r2SCAN meta-GGA gives Pd8CuAs2 (space group Cm) a worst-axis ρ_0λ of 24.4 ×10⁻¹⁶ Ω m². r2SCAN meta-GGA predicts that Zr2CrZn (space group P4/mmm) has an interband imaginary permittivity ε″ at 3 eV of 17 and an interband imaginary permittivity ε″ at 5 eV of 8.5. r2SCAN+rVV10 gives Ag2AsSe2S (space group Cmc21) a small-sphere absorption in water over the 400–700 nm range of 5.5 μm²/μm³ and a small-sphere absorption in water over the 700–1350 nm range of 8.1 μm²/μm³. r2SCAN meta-GGA gives Ti2RhPd2 (space group Cmcm) a L* (CIELAB colour) of 75, an a* coordinate in CIELAB color space of -1, a CIE 1976 b* coordinate of -4 and a chroma (C*_ab) of 4. r2SCAN+rVV10 gives YInGa2Br6 (space group R3) a calculated direct gap E_g^dir of 3.19 eV. r2SCAN meta-GGA predicts that Ba3Sc2F12 (space group P4/mbm) has a shear elastic modulus of 29.5 GPa, a modulus of elasticity of 77.3 GPa, a lateral contraction ratio ν of 0.31, a ρ_calc of 4.83 g/cm3, an inverse volume compressibility of 67.3 GPa and a universal anisotropy factor A_U of 0.18. r2SCAN meta-GGA predicts that BaZr(BO3)2 (space group R-3) has a CBM effective mass of 1.50 m₀. r2SCAN meta-GGA gives ZrPd6Au2 (space group P4_2/mnm) a nearest-neighbour bond length d(Zr–Pd) of 2.77 Å and a nearest-neighbour bond length d(Pd–Au) of 2.78 Å. r2SCAN meta-GGA predicts that La2MnPt4Si3 (space group P-4m2) has a lanthanum electric field gradient (V_zz) of 4.20 ×10²¹ V/m², a La-site field-gradient asymmetry parameter of 0.79, an absolute value of eQV_zz/h at the lanthanum nucleus of 20.9 MHz, a position of the highest-frequency peak in the lanthanum NQR spectrum of 4.19 MHz, a manganese electric field gradient (V_zz) of 3.59 ×10²¹ V/m² and a Mn-site field-gradient asymmetry parameter of 0.14. r2SCAN meta-GGA predicts that La3RuAl3Si2 (space group P-62m) (remark: metallic, and in good metals electrons carry most of the heat) has a B/G of 1.72, a longitudinal speed of sound of 5.02 km/s, a transverse sound velocity of 2.87 km/s, a mean acoustic wave velocity of 3.19 km/s, a Debye temp. of 338 K and a minimal lattice thermal conductivity (k_min) of 0.76 W/mK. r2SCAN meta-GGA predicts that Fe3Pd6Al (space group P21/m) has an average Bader volume of Fe of 11.1 Å^3, an average Bader volume of Pd of 16.9 Å^3 and an average Bader volume of Al of 6.7 Å^3. r2SCAN meta-GGA gives spinel CuZr2S4 a free-carrier plasma frequency of 3.24 eV, an rms band velocity at the Fermi level of 4.57 ×10⁵ m/s and a ρ·λ of 21.9 ×10⁻¹⁶ Ω m². r2SCAN meta-GGA predicts that NbVMo14 (space group Cmmm) has an average QTAIM charge of Nb of 0.65 e, an average QTAIM charge of V of 0.74 e and an average QTAIM charge of Mo of -0.10 e. r2SCAN meta-GGA gives LiCa2InGe2 (space group Pnma) an absolute value of eQV_zz/h at the indium nucleus of 21.4 MHz and a position of the highest-frequency peak in the indium NQR spectrum of 3.43 MHz. r2SCAN+U gives K2MnF5 (space group C2/c) an average spin moment per Mn atom including induced moments of 4 μ_B. r2SCAN meta-GGA predicts that K4CePa3N8 (space group R-3m) has a nearest-neighbour bond length d(Pa–N) of 2.29 Å, a nearest-neighbour bond length d(Ce–N) of 2.39 Å and a nearest-neighbour bond length d(K–N) of 2.94 Å.